RPBE predicts that methyl alcohol adsorbed on an uncovered nickel (100) surface (non-dissociative adsorption, θ = 1.04 nm⁻²) (remark: the same calculation in r2SCAN+rVV10 missed its lab check) has an adsorption energy, negative when adsorption is favourable of -0.16 eV. PBEsol on r2SCAN geometries gives hafnium impurity atoms dissolved in titanium monosilicide in Pnma (rich limits from the elemental reference phases or the onset of spontaneous vacancy formation, neglecting secondary compound phases) (remark: the same calculation in r2SCAN missed its lab check) an equilibrium activation energy for diffusion by the Ti vacancy mechanism, relative to its most stable site (Ti-rich limit) of 6.94 eV and an equilibrium Ea for Ti-vacancy-assisted diffusion from the ground-state site, Si-rich of 5.23 eV.